Crystal & Space group & System & Functional & Remark & Result \\
\hline
orthorhombic In11VMo12O48 & No. 65 & - & HSE06 & the magnetic order is undecided & net magnetic moment 0.19 μB/atom \\
thortveitite-type In2Ge2O7 & - & (111) face & r2SCAN & - & surface energy 1.06 J/m2 \\
rhombohedral Al2S3 & No. 167 & (0001) face & r2SCAN & - & surface energy 0.31 J/m2 \\
monoclinic Na4AlZrSi2O8(PO4) & No. 9 & - & r2SCAN & - & volume 12.1 Å³/atom \\
orthorhombic Ta3AlC & No. 63 & dilute Rh impurity & r2SCAN & - & heat of solution of Rh -0.37 eV; heat of solution of Rh at saturation 1.94 eV; change of volume by one atom of Rh 0.1 Å³ \\
rhombohedral BiAlO3 & R3c & - & HSE06 & - & complexity factor of the electrons in HSE06 2.9; electron mass in HSE06, in the lightest direction 0.49 mₑ; electron mass in HSE06, in the heaviest direction 0.51 mₑ; least vertical distance from the electrons' band to the next, near its edge, in HSE06 1.07 eV; assured complexity factor of the electrons in HSE06 2.9; assured density-of-states mass of the electrons in HSE06 1.02 mₑ \\
Mn5Fe & Cmmm & - & r2SCAN & - & mean energy of a set of vacancies 1.60 eV \\
orthorhombic Ni3(AsO4)2 & - & neutral Ni vacancy, nickel-rich environment & r²SCAN+U & - & formation energy 5.40 eV \\